[HSE06] defect spinel Ti3Zn2O8, Ti-site vacancy: charge-state transition level (+4/+3) referenced to the VBM = 0.44 eV, charge-state transition level (+4/+3) under the CBM = 3.97 eV
[r2SCAN with HSE06 band edges] scheelite-type RbIO4, K on the Rb site, Δμ from equilibrium with the host's decomposition products (remark: further charges may be stable): energy of defect formation with the Fermi level at the gap centre = -0.07 eV
[r²SCAN] Ba6In2O in Fm-3m, (100) surface, ending in Ba4O over Ba: WF = 2.5 eV
[r²SCAN] CuHo3SiS7 in P6_3, no. 173, (11-20) surface, terminated by Ho (out of HoS), with Ho, S (out of HoS) and S beneath, from the bulk band edges (remark: 4f levels left out): electron affinity = 2.2 eV